First-principles data

* rhombohedral ordered Sn0.5Ge0.125Si0.375 (space group #160): DFT-r2SCAN (remark: doubtful) near-Fermi-level density of states (DOS, window half-width ≈ 0.2 eV) 0.165 states/eV per atom
* orthorhombic TiNbMo (space group #74): r2SCAN+SOC near-Fermi-level density of states (DOS, window half-width ≈ 0.2 eV) 1.082 states/eV per atom